Computed values

amorphous hydrogenated silicon carbonitride (a-SiCN:H) containing 39 at.% hydrogen (Si36N22C28H54 model), reaction Si-CH3 + CH3OH → Si-OCH3 + CH4 of one molecule with one Si-CH3 bond, at one 1.86 Å bond picked for a low transition state, with the attacked Si bonded to 2 N and 2 C, and the leaving C to 3 H and 1 Si at angles of 110°, 111° and 112° to the bond, before the molecule comes; r²SCAN+rVV10 (remark: the glass is a bond-switching model); attacked-Si Bader charge 2.96 e; partial charge (Bader) on the leaving C -0.74 e
gas-phase dissociative electron attachment e⁻ + ZrF4(PMe3) → ZrF3(PMe3) + F⁻; ωB97M-V//ωB97X-D3(BJ) (remark: not checked against measurements); thermochemical threshold at 0 K 3.35 eV
the reaction CHNH2* → CHNH* + H* on Co(0001); harmonic transition-state theory on RPBE//rev-vdW-DF2; 200 °C forward rate constant, log10(k/s⁻¹) 4.2; 300 °C forward rate constant, log10(k/s⁻¹) 5.8; 400 °C forward rate constant, log10(k/s⁻¹) 6.9; log10 of the site-normalized backward rate constant in s⁻¹ at unit coverages, 300 °C 1.4
bare Mo(110) substrate, ordered monolayer of the phosphonic acid C10H6F17O3P (R-PO(OH)2 → RPO3H* + ½ H2, R = 1H,1H,2H,2H-perfluorodecyl), 3.58 molecules/nm², 1 per cell; rev-vdW-DF2 (remark: this kind of calculation missed its lab check); monolayer height, measured from the uncoated surface's highest atom to the molecules' highest atom with H omitted 15.4 angstrom